Computed values

Sc2MoN [P4/nmm] by r²SCAN => formation energy from the elements -1.08 eV/atom
iron cobalt germanide (FeCoGe₂) [R3m] by r²SCAN => formation energy from the elements -0.01 eV/atom
copper iron selenide [P1] by r2SCAN+rVV10 => formation energy from the elements -0.32 eV/atom
mercury beryllium selenide (HgBe₄Se₅) [P2₁] by r2SCAN+rVV10 => formation energy from the elements -0.77 eV/atom
titanium molybdenum nitride (TiMo₃N₄) [P3̄m1] by r²SCAN => formation energy from the elements -0.81 eV/atom
gallium selenide (Ga₆Se) [Pbcm] by r²SCAN => formation energy from the elements -0.14 eV/atom
Bi2ZrO5 [Pnma] by r2SCAN+rVV10 => formation energy from the elements -2.22 eV/atom
Rb3AuO [P63/mmc] by r²SCAN => formation energy from the elements -0.76 eV/atom
Ta2O4(CO3) [P21/c] by r2SCAN+rVV10 => formation energy from the elements -2.62 eV/atom
Y-Fe-Ni compound Y₆Fe₃Ni [Cm] by r²SCAN => formation energy from the elements 0.01 eV/atom
LaGeP2 [P-1], no spin by r2SCAN+rVV10 => formation energy from the elements -0.85 eV/atom
Ag-Ir-Ga compound Ag₂IrGa [P4mm] by r²SCAN => formation energy from the elements -0.10 eV/atom
zirconium niobium manganese silicide (ZrNb₃Mn₆Si₂) [P3m1] by r²SCAN => formation energy from the elements -0.33 eV/atom
zirconium niobium manganese silicide (Zr₂Nb₆Mn₉Si₂) [P6̄m2] by r²SCAN => formation energy from the elements -0.22 eV/atom
lanthanum iron telluride (La₂FeTe₄) [P2₁/m] by r2SCAN+rVV10 => formation energy from the elements -1.37 eV/atom
ordered Hf₀.₅Zr₀.₅Se [Pmma] by r2SCAN+rVV10 => formation energy from the elements -1.20 eV/atom
calcium boride (Ca₇B₂) [P31m] by r²SCAN => formation energy from the elements -0.03 eV/atom
AlSbO4 [P-421m] by r²SCAN => formation energy from the elements -2.31 eV/atom
GeSi₂O₆ [P4₂/mnm] by r²SCAN => formation energy from the elements -2.51 eV/atom
CrWO2Cl4 [C2/m] by r2SCAN+U+rVV10 => formation energy from the elements -1.56 eV/atom
calcium copper cobalt oxide (Ca₂Cu₅CoO₈) [P4̄m2] by r2SCAN+U => formation energy from the elements -1.47 eV/atom
lithium bismuthate [R3̄] by r²SCAN => formation energy from the elements -1.29 eV/atom
α-stannous oxide by r2SCAN+U+rVV10 => formation energy from the elements -1.45 eV/atom; vs observed: formation enthalpy = -68.4 kcal/mol, or -1.48 eV/atom (single crystal, 298 K)
Ca₃TiOS₄ [Pca2₁] by r²SCAN => formation energy from the elements -2.28 eV/atom